Q: What does HSE06 give for ordered Sn$_{0.5}$Ge$_{0.5}$O$_2$ (No. 109)?
A: The enthalpy of mixing ΔH$_{mix}$ from the P42/mnm end members GeO$_2$ and SnO$_2$ is 49.48 meV per atom.

Q: What does GAM give for ordered Sn$_{0.75}$Ge$_{0.25}$O$_2$ (No. 71) (remark: doubtful: it includes the strain energy of another functional's geometry)?
A: The enthalpy of mixing ΔH$_{mix}$ from the P42/mnm end members GeO$_2$ and SnO$_2$ is 31.98 meV per atom.

Q: What does optB88-vdW give for ordered Sn$_{0.25}$Ge$_{0.75}$O$_2$ (No. 71)?
A: The enthalpy of mixing ΔH$_{mix}$ from the P42/mnm end members GeO$_2$ and SnO$_2$ is 38.07 meV per atom.